Computed values

Calculations on GdSi₂ deposited on Si(001) with r²SCAN yield an interfacial energy of 0.771 J m-2.

Calculations on monolayer phosphorene on Tl(0001) with r²SCAN+rVV10 with HSE06 band edges (remark: this method failed a lab check: a barrier's change between two contacts, against spectra) yield an electron injection barrier of 0.290 eV and a hole injection barrier of 1.23 eV.

Calculations on RbErS₂(0001)/GaAs(111)A, lattice match 2 with r²SCAN+rVV10 yield a work of interfacial separation of 0.286 J m-2, a shortest nearest-neighbour distance across the interface of 3.61 Å and an interface dipole barrier of -1.67 eV.

With r²SCAN+rVV10 with HSE06 band edges, we obtain for ScAlN₂(110) [wurtzite (10-10)] covered by HfIr₃(110) (remark: this method failed a lab check: a barrier's change between two metals on one substrate) an electron injection barrier of 2.14 eV and a hole injection barrier of 2.07 eV.

With r²SCAN+rVV10 with HSE06 band edges, we obtain for hexagonal MoS₂(0001)/Bi₂Al₄O₉(100), lattice match 2 a barrier height for holes going from MoS₂ to Bi₂Al₄O₉ of 0.168 eV and a barrier height for electrons going from Bi₂Al₄O₉ to MoS₂ of -2.25 eV.

With r²SCAN+rVV10, we obtain for AlP(100)/Cu₂CdSnS₄(001) a work of interfacial separation of 1.73 J m-2, a shortest nearest-neighbour distance across the interface of 2.25 Å and an interface dipole barrier of 1.31 eV.

Calculations on MnAs(101̄1)/Sb₂Te₂Se(0001) with r²SCAN+rVV10 (remark: this method failed a lab check: work of separation) yield a work of interfacial separation of 0.937 J m-2.

Calculations on Fm-3m CoSi2(111) on P-3m1 Li2CeN2(0001) with r²SCAN+rVV10 yield a shortest nearest-neighbour distance across the interface of 1.87 Å and an interface dipole barrier of 3.58 eV.